Simulation summary

PBEsol predicts that PtCu₃(0 1 0) surface (C2/m) (4.1 Å film) has an average nearest-neighbor distance ⟨dNN⟩ of 2.503 angstrom, a separation of the film's two opposite outermost atomic planes of 2.632 angstrom and a separation of the closest pair of atoms of 2.484 angstrom.
PBE gives K2NiF4-type Cs₂AgF₄(0 0 1) surface (I4/mmm) (22.2 Å film) an average nearest-neighbor distance ⟨dNN⟩ of 2.470 angstrom, a separation of the film's two opposite outermost atomic planes of 19.17 angstrom and a separation of the closest pair of atoms of 2.180 angstrom.
r2SCAN predicts that the (010) surface of Ag2CuAl (Cm) (4.4 Å film) has an average nearest-neighbor distance ⟨dNN⟩ of 2.612 angstrom, a separation of the film's two opposite outermost atomic planes of 3.005 angstrom and a separation of the closest pair of atoms of 2.535 angstrom.
PBE+D3(BJ) gives a 2D slab of 3R-MoS₂ (R3m) (2 layers) an average nearest-neighbor distance ⟨dNN⟩ of 2.400 angstrom, a separation of the outermost nuclei along the surface normal of 9.157 angstrom and an average interlayer spacing of 6.025 angstrom.
PBEsol predicts that B3 AlP(1 1 0) surface (3.9 Å film) has an average nearest-neighbor distance ⟨dNN⟩ of 2.291 angstrom, a separation of the film's two opposite outermost atomic planes of 2.302 angstrom and a separation of the closest pair of atoms of 2.291 angstrom.
PBE predicts that La₂NiS₄(1 0 0) surface (I4/mmm) (9.4 Å film) has an average nearest-neighbor distance ⟨dNN⟩ of 2.537 angstrom, a separation of the film's two opposite outermost atomic planes of 7.645 angstrom and a separation of the closest pair of atoms of 2.156 angstrom.
PBEsol gives HfO₂(0 1 0) surface (P2₁2₁2) (7.7 Å film) an average nearest-neighbor distance ⟨dNN⟩ of 1.990 angstrom, a separation of the film's two opposite outermost atomic planes of 6.931 angstrom and a separation of the closest pair of atoms of 1.911 angstrom.
PBE predicts that Ti₂C(0 0 1) surface (Fd3̄m) (8.6 Å film) has an average nearest-neighbor distance ⟨dNN⟩ of 2.085 angstrom, a separation of the film's two opposite outermost atomic planes of 6.623 angstrom and a separation of the closest pair of atoms of 2.073 angstrom.